Calculated properties

| compound | system | theory | remark | ¹⁷O quadrupole coupling constant (C_Q) [MHz] | EFG asymmetry parameter η |
|---|---|---|---|---|---|
| amorphous In-Ga-Zn oxide (In:Ga:Zn = 1:1:2) | O atom (bonded to 1 In, 1 Ga and 1 Zn; to 1 In, 1 Ga and 2 Zn without the defect; 2.82 Å from the defect) at an O vacancy (charge +2; the missing O was bonded to 2 In and 2 Zn; nearest metals Zn at 1.7 Å, In at 2.6 Å, Ga at 3.0 Å, Zn at 3.1 Å and Zn at 3.2 Å) | r2SCAN meta-GGA | such values missed their lab check; a learned potential made the glass; includes a lasting rearrangement of the glass | 3.28 | 0.85 |
| amorphous oxide with a metal composition of In:Ga:Zn = 4:2:3 | O atom (bonded to 3 In and 1 Zn; 2.58 Å from the defect) at interstitial H (charge -1; as H on metal; nearest metals Ga at 1.8 Å, In at 1.8 Å, Zn at 2.5 Å, In at 2.8 Å and Ga at 2.8 Å) | r2SCAN meta-GGA | such values missed their lab check; a learned potential made the glass; usually not the lowest form at this charge | -2.24 | 0.33 |